Formula, Symmetry, Case, experiment, Theory, Remark, Result
C3NH5I, -, "sheet, on the lattice of C3NH5Br", -, r²SCAN, without LO-TO splitting, highest zone-center phonon 3193 cm-1
Cu4HF3, "Pm-3m, No. 221", -, -, PET-MAD-S 1.6 (machine-learned potential), -, formation energy -0.58 eV/atom
Cu2ZnTiS4, "I-4, No. 82", -, -, HSE12s, doubtful, hole mass (harmonic mean over directions) 1.191 m_e
Sn3Si2, "R3m, No. 160", +0.8% uniaxial strain along [11-20], -, GGA-PBEsol, -, volume 28.6 Å³/atom
SrNiS3, "P6_3/mmc, No. 194", -, -, AM05, -, density of states within about 0.2 eV of the Fermi level 0.487 states/eV per atom
TiAl3-type Pd3In, "I4/mmm, No. 139", -, -, WC, -, density of states within about 0.2 eV of the Fermi level 0.442 states/eV per atom; mean Fermi velocity 5.923 10⁵ m/s
H4FeNBr3, P63, -, -, PET-OMat-S (machine-learned potential), -, volume 17.2 Å³/atom
Mg3P2, "C2/m, No. 12", -2.4% biaxial strain in the (001) plane, "unstrained Mg3P2 (cubic, anti-Mn2O3 type, Ia-3): density = 2.06 g/cm³", HSE06, -, lattice constant a 15.34 Å; lattice constant b 3.891 Å; lattice constant c 9.770 Å; density 2.338 g/cm³; mean distance to the nearest neighbour 2.507 Å; shortest distance from Mg to its first shell of neighbours 2.428 Å